When hexagonal Sc₂SSe₂ [No. 187] is calculated with MACE-MPA-0 (machine-learned potential), the volume is 25.5 Å³/atom. We ran PET-OMat-S (machine-learned potential) on rhombohedral ScGaN₂ [No. 166] (-0.5% (0001) biaxial strain) and found that its volume is 10.6 Å³/atom. When trigonal SrSn₂Si₂ [No. 164] is calculated with MACE-MPA-0 (machine-learned potential) (remark: without LO-TO splitting), the highest zone-center phonon is 234 cm-1. We ran SevenNet-0 (machine-learned potential) on tetragonal Ba₂ZrTiO₆ [No. 123] (+1% (001) biaxial strain) and found that its volume is 14.4 Å³/atom. When orthorhombic VTaO₄ [No. 65] is calculated with PBEsol, the lattice constant a is 6.556 Å, the lattice constant b is 6.659 Å, the lattice constant c is 2.995 Å, the density is 7.514 g/cm³, the mean distance to the nearest neighbour is 1.987 Å and the shortest distance from Ta to its first shell of neighbours is 1.984 Å. We ran LDA on monoclinic SnGeSb₂Te₅ [No. 8] (+2% strain applied along the [001] axis) and found that its calculated band gap is 0.00 eV. We ran PBE on rhombohedral Ni₄PtSi₃ [No. 146] (at the lattice parameters of Ni₄GeSi₃) and found that its density of states within about 0.2 eV of the Fermi level is 0.478 states/eV per atom. We ran r2SCAN on Pt3Pd3GeSi2 [P-62m] (+3.6% biaxial strain in the (0001) plane) and found that its volume is 15.0 Å³/atom.